Calculated properties

compound; symmetry; theory; perceptual lightness L*; CIE a*; colour coordinate b*; colour coordinate C* (CIELAB)
Sn5AuP4; I4/mmm; r²SCAN; 86; 1; -1; 2
GaZn2; Fd-3m; r²SCAN; 96; 0.00; 1; 1
Al3GaAg3; P63/m; r²SCAN; 91; 0.00; 1; 1
MgRh6SiP3; P-6m2; r²SCAN; 75; 0.00; 3; 3
PtNi2Ge; P4/mmm; r²SCAN; 85; -1; 5; 5
Ag3Mg2Ge; P63/mmc; r²SCAN; 86; 1; 0.00; 1
Pt3Ge2; Cmcm; r²SCAN; 78; 2; 4; 4
OsBaH9; P63/mmc; r²SCAN; 53; -1; 6; 6
Au3Sr3Ba; Cmcm; r²SCAN; 82; 2; -2; 3
Mg3AgAl3Ge2; P-62m; r²SCAN; 81; 4; -4; 6
Ga5Ni2Sc4; P2/m; r²SCAN; 77; 3; 3; 4
Y2Ni3CuSi4; P-4m2; r²SCAN; 72; 4; 2; 5
ScTe; Fm-3m; r²SCAN+rVV10; 45; 23; -16; 28
Ca2MgNi4Ge3; P-4m2; r²SCAN; 81; 2; 11; 11
Pd8BBi2; C2/m; r²SCAN; 78; 2; 3; 4
Fe2Co5Ir; I4/mmm; r²SCAN; 80; 1; 1; 2